| Crystal | Space group | Case | Functional | Result |
|---|---|---|---|---|
| Ti$_2$V$_3$Ru | #194 | 99Ru Mössbauer resonance | r2SCAN | δ(Ru) relative to metallic Ru 0.41 mm/s; Ru quadrupole interaction eQV_zz 1.10 mm/s; ruthenium electric field gradient (V$_{zz}$) 14.2 ×10²¹ V/m²; ruthenium electric field gradient (EFG) asymmetry parameter 0.00 |
| BaRuVO$_6$ | #149 | 99Ru Mössbauer resonance | r2SCAN | δ(Ru) relative to metallic Ru 0.06 mm/s; Ru quadrupole interaction eQV_zz 0.11 mm/s; ruthenium electric field gradient (V$_{zz}$) 1.44 ×10²¹ V/m²; ruthenium electric field gradient (EFG) asymmetry parameter 0.05 |
| La$_3$RuAg$_2$ | #71 | 99Ru Mössbauer resonance | r2SCAN | δ(Ru) relative to metallic Ru 0.38 mm/s; Ru quadrupole interaction eQV_zz -0.46 mm/s; ruthenium electric field gradient (V$_{zz}$) -5.89 ×10²¹ V/m²; ruthenium electric field gradient (EFG) asymmetry parameter 0.39 |
| Y$_4$RuIn$_2$ | #12 | 99Ru Mössbauer resonance | r2SCAN | δ(Ru) relative to metallic Ru 0.17 mm/s; Ru quadrupole interaction eQV_zz -0.89 mm/s; ruthenium electric field gradient (V$_{zz}$) -11.5 ×10²¹ V/m²; ruthenium electric field gradient (EFG) asymmetry parameter 0.45 |
| FeRuRhSn | #216 | 99Ru Mössbauer resonance | r2SCAN | δ(Ru) relative to metallic Ru -0.61 mm/s; Ru quadrupole interaction eQV_zz 0.00 mm/s |
| ScZr$_2$Ru | #44 | 99Ru Mössbauer resonance | r2SCAN | δ(Ru) relative to metallic Ru 0.07 mm/s; Ru quadrupole interaction eQV_zz -0.48 mm/s; ruthenium electric field gradient (V$_{zz}$) -6.19 ×10²¹ V/m²; ruthenium electric field gradient (EFG) asymmetry parameter 0.62 |
| Sc$_4$RuGa$_3$ | #123 | 99Ru Mössbauer resonance | r2SCAN | δ(Ru) relative to metallic Ru -0.09 mm/s; Ru quadrupole interaction eQV_zz 0.30 mm/s; ruthenium electric field gradient (V$_{zz}$) 3.88 ×10²¹ V/m²; ruthenium electric field gradient (EFG) asymmetry parameter 0.00 |
| CaRuRhC$_2$ | #119 | 99Ru Mössbauer resonance | r2SCAN | δ(Ru) relative to metallic Ru -0.30 mm/s; Ru quadrupole interaction eQV_zz 0.62 mm/s; ruthenium electric field gradient (V$_{zz}$) 8.00 ×10²¹ V/m²; ruthenium electric field gradient (EFG) asymmetry parameter 0.00 |
| SrRu$_2$GeN | #63 | 99Ru Mössbauer resonance | r2SCAN | δ(Ru) relative to metallic Ru -0.32 mm/s; Ru quadrupole interaction eQV_zz 0.68 mm/s; ruthenium electric field gradient (V$_{zz}$) 8.73 ×10²¹ V/m²; ruthenium electric field gradient (EFG) asymmetry parameter 0.87 |
| VCrRuGa | #216 | 99Ru Mössbauer resonance | r2SCAN | δ(Ru) relative to metallic Ru -0.24 mm/s; Ru quadrupole interaction eQV_zz 0.00 mm/s |
| La2Mg4RuCu | Amm2 | 99Ru Mössbauer spectrum | r2SCAN | δ(Ru) relative to metallic Ru -0.31 mm/s; Ru quadrupole interaction eQV_zz 1.00 mm/s; ruthenium electric field gradient (V$_{zz}$) 13.0 ×10²¹ V/m²; ruthenium electric field gradient (EFG) asymmetry parameter 0.66 |
| La$_5$RuZn$_2$ | #55 | 99Ru Mössbauer resonance | r2SCAN | δ(Ru) relative to metallic Ru 0.24 mm/s; Ru quadrupole interaction eQV_zz 1.26 mm/s; ruthenium electric field gradient (V$_{zz}$) 16.2 ×10²¹ V/m²; ruthenium electric field gradient (EFG) asymmetry parameter 0.53 |
| CuRuF$_6$ | #2 | 99Ru Mössbauer resonance | r2SCAN | δ(Ru) relative to metallic Ru -0.35 mm/s; Ru quadrupole interaction eQV_zz 0.99 mm/s; ruthenium electric field gradient (V$_{zz}$) 12.8 ×10²¹ V/m²; ruthenium electric field gradient (EFG) asymmetry parameter 0.26 |
| RuIrZnSn | #216 | 99Ru Mössbauer resonance | r2SCAN | δ(Ru) relative to metallic Ru -0.77 mm/s; Ru quadrupole interaction eQV_zz 0.00 mm/s |
| Zr$_2$Ti$_3$Ru | #166 | 99Ru Mössbauer resonance | r2SCAN | δ(Ru) relative to metallic Ru 0.28 mm/s; Ru quadrupole interaction eQV_zz 1.19 mm/s; ruthenium electric field gradient (V$_{zz}$) 15.3 ×10²¹ V/m²; ruthenium electric field gradient (EFG) asymmetry parameter 0.00 |
| SrRu2Ga5 | Immm | 99Ru Mössbauer spectrum | r2SCAN | δ(Ru) relative to metallic Ru -0.30 mm/s; Ru quadrupole interaction eQV_zz -0.40 mm/s; ruthenium electric field gradient (V$_{zz}$) -5.16 ×10²¹ V/m²; ruthenium electric field gradient (EFG) asymmetry parameter 0.83 |